Computed values

## surface reaction MoOCl3_ads → MoCl3_ads + O_ads on Mo(110) with 10.7 × 10¹⁴ cm⁻² of preadsorbed NH, surface cell area 1.12 nm²
harmonic transition-state theory on RPBE//rev-vdW-DF2 results
remark: the layer rearranges into a higher form than its reference, and a lower one may exist; may be too fast, as any rise to the separated fragments isn't counted; further bonds break past the saddle
log₁₀ of the reaction probability per gas-surface collision at 300 °C, without blocking by the layer: -13.3